Computed values

crystal  symmetry  case  theory  remark  result  lab value
NbRuIrCu  Pmmm  -  optB88-vdW  -  lowest Γ-point phonon frequency excluding acoustic modes (imaginary reported as negative) 115.0 cm^-1  -
C28H16S2  P21/c  at a pressure of 1.5 GPa  r²SCAN+D3(BJ)  -  lowest Γ-point phonon frequency excluding acoustic modes (imaginary reported as negative) 23.82 cm^-1  -
Nb4Ag3  P6/mmm  -  PET-MAD-S 1.6 (machine-learned potential)  -  lowest Γ-point phonon frequency excluding acoustic modes (imaginary reported as negative) 38.15 cm^-1  -
Be2Hf  P6/mmm  +2.25% strain applied along the [11-20] axis  PET-MAD-S 1.6 (machine-learned potential)  -  lowest Γ-point phonon frequency excluding acoustic modes (imaginary reported as negative) 379.1 cm^-1  -
In4AuSb5  R-3m  -  PET-MAD-S 1.6 (machine-learned potential)  -  lowest Γ-point phonon frequency excluding acoustic modes (imaginary reported as negative) 27.86 cm^-1  -
Cu2SiSeS2  Cc  -  PBEsol  -  lowest Γ-point phonon frequency excluding acoustic modes (imaginary reported as negative) 62.59 cm^-1  -
SrLaCu2Ge12  I4/mmm  -  PET-OMAD-S (machine-learned potential)  -  lowest Γ-point phonon frequency excluding acoustic modes (imaginary reported as negative) -49.47 cm^-1  -
powellite (CaMoO4)  -  (001) in-plane biaxial strain of +1%  PBEsol  -  lowest Γ-point phonon frequency excluding acoustic modes (imaginary reported as negative) 107.7 cm^-1; one-third of the trace of the high-frequency dielectric tensor 4.048; orientationally averaged refractive index in the long-wavelength limit 2.012; refractive index difference n_e − n_o 0.010  unstrained CaMoO4 (I41/a): refractive index 1.97; unstrained CaMoO4 (powellite, I41/a): size of the birefringence 0.011 (at 589 nm)
L10 NiFe  -  +0.75% strain applied along the [110] axis  PBEsol  -  lowest Γ-point phonon frequency excluding acoustic modes (imaginary reported as negative) 210.6 cm^-1  -
CaCdZnSe3  Imm2  -  PET-OMAD-S (machine-learned potential)  -  lowest Γ-point phonon frequency excluding acoustic modes (imaginary reported as negative) 27.91 cm^-1  -
ZrRhGa  Pnma  -  PBEsol  -  lowest Γ-point phonon frequency excluding acoustic modes (imaginary reported as negative) 73.53 cm^-1  -
BaMnFeP2O8  R3  -  CHGNet 0.3.0 (machine-learned potential)  not the ground state  lowest Γ-point phonon frequency excluding acoustic modes (imaginary reported as negative) 61.76 cm^-1  -
FePdB2  Imma  -  MACE-MPA-0 (machine-learned potential)  -  lowest Γ-point phonon frequency excluding acoustic modes (imaginary reported as negative) 83.55 cm^-1  -
Hg3Sn2S2Te3  R3m  -  PET-OMat-S (machine-learned potential)  -  lowest Γ-point phonon frequency excluding acoustic modes (imaginary reported as negative) -63.26 cm^-1  -
LaNiO6Br  P312  -  PBEsol  not the ground state; doubtful: two programs disagree under PBEsol  lowest Γ-point phonon frequency excluding acoustic modes (imaginary reported as negative) 117.4 cm^-1  -
double perovskite Sr2FeNbO6  I4/m  -  MACE-MPA-0 (machine-learned potential)  not the ground state  lowest Γ-point phonon frequency excluding acoustic modes (imaginary reported as negative) -52.63 cm^-1  -